rock-salt TiN (Fm-3m); GGA-PBEsol; density of states at the Fermi level: 0.405 states/eV per atom; mean Fermi velocity: 7.382 10⁵ m/s
Nb₅V₂(100) surface (C2/m, #12), 13.9 Å thick layer; GGA-PBEsol; work function: 3.94 eV
TaNbS2Se2 (P3m1), Br substituting for Se (site 1 of 4), 25% Br; PBE+D3(BJ); lattice constant a: 3.348 Å; lattice constant c: 24.35 Å; mean distance from the doped site to its 3 nearest neighbours: 2.648 Å; change in volume per atom: 1.108 %
ordered Ba₀.₅Sr₀.₅Hf₀.₅Ti₀.₅O₃ (Pmmm, #47); GGA-PBEsol; hole mass (harmonic mean over directions): 1.182 m_e; shear modulus (Hill average): 108.3 GPa; Young's modulus (Hill average): 270.0 GPa; Poisson's ratio (Hill average): 0.246; longitudinal speed of sound in a polycrystal: 6.818 km/s; transverse speed of sound in a polycrystal: 3.957 km/s